Simulation summary

## non-crystalline In–Ga–Zn oxide with [In]:[Ga]:[Zn] = 1:1:2, O atom (bonded to 2 In, 1 Ga and 1 Zn; 3.78 Å from the defect) at interstitial H (charge -1; as H on metal; nearest metals Zn at 1.8 Å, In at 1.9 Å, Zn at 2.9 Å, Ga at 3.0 Å and Zn at 3.2 Å)
HSE06 on r2SCAN geometries results
remark: such values missed their lab check; a learned potential made the glass; usually not the lowest form at this charge; the sign means little, as η is near 1
electric quadrupole coupling constant C_Q of the O-17 nucleus: 3.58 MHz

## a-InGaZnO₄ (cooling rate 270 K/ps), O atom (bonded to 2 Ga and 2 Zn; 2.70 Å from the defect) at an O vacancy (charge +2; the missing O was bonded to 1 In, 1 Ga and 2 Zn; nearest metals Ga at 2.2 Å, In at 2.4 Å, Zn at 2.7 Å, Zn at 2.9 Å and Ga at 3.3 Å)
r²SCAN results
remark: such values missed their lab check; a learned potential made the glass
electric quadrupole coupling constant C_Q of the O-17 nucleus: 2.30 MHz
η_Q: 0.81

## amorphous In-Ga-Zn oxide (In:Ga:Zn = 5:1:3), O atom (bonded to 2 In, 1 Ga and 1 Zn; 3.59 Å from the defect) at an O vacancy holding one H (charge +1; as H on metal; the missing O was bonded to 2 In, 1 Ga and 1 Zn; nearest metals In at 2.0 Å, In at 2.2 Å, Zn at 2.5 Å, Ga at 2.8 Å and Zn at 3.6 Å)
HSE06 on r2SCAN geometries results
remark: such values missed their lab check; a learned potential made the glass; the structure isn't a minimum in HSE06
electric quadrupole coupling constant C_Q of the O-17 nucleus: 2.56 MHz

## amorphous In-Zn oxide (In:Zn = 1:2), O atom (bonded to 4 Zn; 3.25 Å from the defect) at an O vacancy (charge 0; the missing O was bonded to 1 In and 3 Zn; nearest metals In at 1.9 Å, Zn at 2.0 Å, Zn at 2.5 Å, Zn at 2.6 Å and Zn at 3.3 Å)
HSE06 on r2SCAN geometries results
remark: such values missed their lab check; a learned potential made the glass; the structure isn't a minimum in HSE06; includes a lasting rearrangement of the glass; the sign means little, as η is near 1
electric quadrupole coupling constant C_Q of the O-17 nucleus: -2.52 MHz